PBEsol ΔSCF on HSE06 geometries run on SiO2 on (001) silicon, Si atom (bonded to 4 Si at 2.33 to 2.35 Å; 2.6 Å from the defect's centre; 6.4 Å into the Si from the other interface) at interstitial H (charge -1; 8.9 Å into the Si from the interface) in a stack (remark: atoms' shifts narrowly missed their lab check; one small model of the interface; the frozen core made Si's shifts 12% too large in test molecules) finished: core-level Si 2p binding-energy shift (relative to the same atom without the defect) = -0.51 eV, initial-state part of the Si 2p shift (relative to the same atom without the defect) = -0.47 eV, final-state (screening) part of the Si 2p shift (relative to the same atom without the defect) = -0.04 eV
HSE06 ΔSCF run on SiO2 on a 4H-SiC(11-20) substrate, Si atom (bonded to 3 C at 1.82 to 1.84 Å; 2.1 Å from the defect's centre; 6.9 Å into the 4H-SiC from the interface) at a C vacancy (charge +2; 6.9 Å into the 4H-SiC from the interface) in a stack (remark: atoms' shifts narrowly missed their lab check; one small model of the interface; the frozen core made Si's shifts 12% too large in test molecules) finished: core-level Si 2p binding-energy shift (relative to the same atom without the defect) = 1.17 eV
PBEsol ΔSCF on HSE06 geometries run on layer of SiO2 on top of Si3N4, Si atom (bonded to 1 O at 1.64 Å and 3 N at 1.75 to 1.78 Å; 3.6 Å from the defect's centre; 1.6 Å into the amorphous Si3N4 from the interface) at an N vacancy with added Cl (charge +2; 1.9 Å into the amorphous SiO2 from the interface) in a stack (remark: atoms' shifts narrowly missed their lab check; one small model of the interface; atoms move off their sites; the frozen core made Si's shifts 12% too large in test molecules) finished: core-level Si 2p binding-energy shift (relative to the mean line inside the amorphous Si3N4 without the defect) = 1.86 eV, initial-state part of the Si 2p shift (relative to the mean line inside the amorphous Si3N4 without the defect) = 1.74 eV, final-state (screening) part of the Si 2p shift (relative to the mean line inside the amorphous Si3N4 without the defect) = 0.12 eV
HSE06 ΔSCF run on Si(001)/SiO2/HfO2 stack, Si atom (bonded to 4 O at 1.60 to 1.63 Å; 3.9 Å from the defect's centre; 1.7 Å into the amorphous SiO2 from the SiO2/HfO2 interface nearest the channel's upper face) at interstitial O (charge 0; 1.1 Å into the amorphous SiO2 from the Si/SiO2 interface at the channel's upper face) in a stack (remark: atoms' shifts narrowly missed their lab check; one small model of the interface; atoms move off their sites; the frozen core made Si's shifts 12% too large in test molecules; includes this model's interface dipole) finished: core-level Si 2p binding-energy shift (relative to the mean line inside the Si without the defect) = 3.34 eV
PBEsol ΔSCF on r2SCAN geometries run on 4H-SiC, Sc-Si pair (Sc_Si–Si_C), 4H polytype, charge +1, on the Si site with 4 C at 1.88 to 1.89 Å and the C site with 4 Si at 1.88 to 1.90 Å, atom: Si with 2 C at 2.02 to 2.46 Å, 3 Si at 2.10 to 2.22 Å and 1 Sc at 2.58 Å, part of the defect (remark: such values missed their lab check; the frozen core may make Si's shifts 10 to 20% too large) finished: core-level Si 2p binding-energy shift (relative to the mean over Si's sites in the perfect crystal) = -0.35 eV